Computed values

Compound, Symmetry, Case, Theory, Remark, Result
rhombohedral Sb2Te3, "R-3m, No. 166", -, optB88-vdW, -, total magnetic moment per atom 0.00 μB per atom
Sc3GeS2, "P6322, No. 182", -, r²SCAN, -, volume 19.1 Å3/atom
copper gold titanium telluride Cu3AuTiTe4, "P-43m, No. 215", -, r²SCANh, -, formation energy from the elements -0.34 eV atom⁻¹
rubidium samarium copper sulfide RbSm2CuS4, "Cmcm, No. 63", -, r²SCAN, 4f moments left out, total magnetic moment per atom 0.00 μB per atom
lithium aluminum tantalum selenide Li6AlTa24Se49, "Cm, No. 8", -, r²SCAN+D4, the magnetic order is undecided, maximum on-site magnetic moment 0.22 μ_B; μ_0M_s 0.01 T; magnitude of the spin polarisation P at the Fermi energy 28 %; ferromagnetic stabilization energy relative to the lowest competing magnetic order 0.0 meV per magnetic atom
calcium beryllium telluride CaBe2Te2, "R-3m, No. 166", (10-17) face, r²SCAN+rVV10, -, surface energy per unit area 0.55 J/m^2
In2Tl2K2RbI7, "I4/mmm, No. 139", -, HSE, -, theoretical direct band gap 2.47 eV; theoretical band-gap energy (incl. SOC) 2.24 eV; density 4.40 g cm⁻³; decomposition energy (negative if stable) 7 meV/atom
Pb3Zr2TiO12, P2/c, -, HSE, -, theoretical band gap 1.90 eV
lead nickel oxide PbNi37O38, "R-3, No. 148", -, r²SCAN+U, -, theoretical band gap 1.93 eV
intermetallic Sm4IrGa12, "Im-3m, No. 229", -, r²SCAN, 4f moments left out, total magnetic moment per atom 0.00 μB per atom
barium cerium hafnium oxide Ba4Ce3HfO12, "R-3c, No. 167", -, HSE, -, density 6.81 g cm⁻³; decomposition energy (negative if stable) 18 meV/atom
BiSbO2F2, "Pnma, No. 62", -, r²SCAN+rVV10, -, density 7.76 g cm⁻³; decomposition energy (negative if stable) 42 meV/atom; crystal binding energy relative to isolated atoms 4.10 eV atom⁻¹
thulium copper tungsten oxide TmCuW2O8, "P2/c, No. 13", -, HSE, 4f moments left out, total magnetic moment per atom 0.00 μB per atom
PdMgTeO6, "P312, No. 149", -, a fit to the RPA's screening (on r²SCAN's bands), -, screening wave vector 1.41 Å⁻¹
BaGe2Se5, "Fd-3m, No. 227", -, r²SCAN+rVV10, -, formation energy from the elements -0.86 eV atom⁻¹
CsAsF6, R-3, -, r²SCAN, -, density 3.90 g cm⁻³; decomposition energy (negative if stable) -293 meV/atom